[RPBE+D3] rhombohedral CdZnS2 (cadmium zinc sulfide) (R3m), (11-20) surface plane, 7.9 Å film: electron affinity = 3.8 eV
[DFT (PBE)] wurtzite ZnS, (11-20) surface plane, 3.8 Å film: ionization energy = 6.3 eV; vs measured: ZnS (phase not stated): ionisation energy = 7.5 eV (photothreshold)
[PBE+D3(BJ)] monoclinic Hf2TiS6 (hafnium titanium sulfide) (C2/m), 2D sheet, 1 layer: hole mass (harmonic mean over directions) = 0.219 m_e
[DFT (r2SCAN)] CoPtNi (P3m1): density of states within about 0.4 eV of the Fermi level = 1.017 states/eV per atom, spin polarisation near the Fermi level = -67.50 %, largest spin moment on one atom = 2.103 μB
[DFT (PBE)] tetragonal Au-Cu-Al compound AuCuAl4 (I422), (100) surface plane, 12.3 Å film (remark: doubtful: it includes the strain energy of another functional's geometry): surface energy = 1.2 J/m2
[DFT (PBEsol)] hexagonal Ge3Sn3N8 (P-6): computed band gap = 0.7 eV
[r2SCAN+D3(BJ)] trigonal Ti3CN2 (P-3m1): density of states within about 0.4 eV of the Fermi level = 0.356 states/eV per atom
[DFT (PBE)] monoclinic NbMoO4 (niobium molybdenum oxide) (P21/c): net moment = 0.5 μB/atom